Computed values

Compound  Space group  Functional  Remark  Lowest optical phonon at the zone centre (negative if imaginary) [cm⁻¹]
SrCa2Zn2  #65  GGA-PBEsol  -  70.30
Ca2AlNbO6  P21/c  GGA-PBEsol  -  121.8
Pb2Sn2SSe3  #99  PET-OMat-S (machine-learned potential)  -  -28.46
VCr2Mn  #139  GGA-PBEsol  -  169.0
Hf2Ni2Zn3  #12  PET-OMat-S (machine-learned potential)  -  99.71
In4GaAs2Sb3  #119  GGA-PBEsol  -  31.75
Mo3Ru5  #187  GGA-PBEsol  -  59.05
Y2Cu2Ga  Immm  PET-OMAD-S (machine-learned potential)  -  96.44
BaCaCdAs2  #36  GGA-PBEsol  -  60.51
Fe4CoGa2  #166  r²SCAN  doubtful  134.6
Y5SnS4  #87  GGA-PBEsol  -  77.24
YAgS2  #5  GGA-PBEsol  -  53.13